- Ti2Mn3Ga (P63/mmc): DFT (r2SCAN) color coordinate L* 79, CIELAB a* 0.00, CIELAB yellow-blue coordinate b* 3, CIELAB chroma C* 3